Crystal & Space group & Case & Theory & Result \\
\hline
NiAu7 & I4/mmm & - & GGA-PBEsol & density of states within about 0.4 eV of the Fermi level 0.491 states/eV per atom; shear modulus (Hill average) 29.89 GPa; Young's modulus (Hill average) 84.95 GPa; elastic constant C11 250.4 GPa; elastic constant C12 133.8 GPa; elastic constant C13 160.6 GPa \\
HfZr2TiTe8 & P2/m & at 4 GPa & rev-vdW-DF2 & density of states within about 0.4 eV of the Fermi level 0.376 states/eV per atom \\
Hf4 Nb1 S8 Te2 & P3m1, no. 156 & -1% uniaxial deformation along [11-20] & SOGGA & density of states within about 0.4 eV of the Fermi level 0.294 states/eV per atom \\
HfSe (hafnium selenide) & Cmcm, no. 63 & - & LDA & density of states within about 0.4 eV of the Fermi level 0.321 states/eV per atom \\
Ni1 O4 Sb1 & I4₁md, no. 109 & lattice fixed to that of NiPO₄ & GGA-PBEsol & density of states within about 0.4 eV of the Fermi level 0.254 states/eV per atom; spin polarisation near the Fermi level -13.42 %; largest spin moment on one atom 0.653 μB \\
Nb₃VAu₂ intermetallic & C2/m, no. 12 & - & LDA & density of states within about 0.4 eV of the Fermi level 0.749 states/eV per atom \\
LaAu7O12 & Im-3 & on the lattice of LaCu7O12 & mBEEF & density of states within about 0.4 eV of the Fermi level 0.218 states/eV per atom \\
C₁₄H₄Te₁₂ & P-1, no. 2 & at 3 GPa & r²SCAN+rVV10 & density of states within about 0.4 eV of the Fermi level 0.097 states/eV per atom \\
PdGe₂ (palladium germanide) & Cmce, no. 64 & +4.5% [001] uniaxial strain, lateral dimensions fixed & HSE06 & density of states within about 0.4 eV of the Fermi level 0.317 states/eV per atom; energy relative to the unstrained cell 18.95 meV/atom; uniaxial stress, positive in tension 7.256 GPa \\
FeNi₂B (iron nickel boride) & Pnma, no. 62 & ε_biax = +1.5% in the (001) plane, all other strains zero & TM & density of states within about 0.4 eV of the Fermi level 0.708 states/eV per atom; spin polarisation near the Fermi level -45.30 %; largest spin moment on one atom 2.497 μB \\
Cr₄MoN₃ (chromium molybdenum nitride) & P6₃/mmc, no. 194 & - & mBEEF & density of states within about 0.4 eV of the Fermi level 0.490 states/eV per atom; largest spin moment on one atom 2.713 μB \\
Ag2 Bi1 Sb1 Se4 & Cmme, no. 67 & - & GGA-PBEsol & density of states within about 0.4 eV of the Fermi level 0.217 states/eV per atom \\